First-principles data

Calculations on trigonal CdHgS2 [P3m1, No. 156] (constrained to the CdHgSe2 lattice) with HSE06+D3(BJ) yield a calculated electronic band gap of 0.95 eV.
Calculations on monoclinic Au3In2 [C2/m, No. 12] (constrained to the Au3Cd2 lattice) with DFT-PBEsol yield a calculated electronic band gap of 0.00 eV.
With DFT-PBEsol, we obtain for orthorhombic BaPbZr2O6 [Pmm2, No. 25] a calculated electronic band gap of 3.28 eV.
With DFT-PBEsol, we obtain for B2 rubidium chloride (+0.5% (110) biaxial strain) a calculated electronic band gap of 4.90 eV. In the lab, unstrained RbCl (rocksalt, Fm-3m) shows a band gap of 8.2 eV (80 K, direct, Γ15(3/2)-Γ1 interband threshold, optical absorption).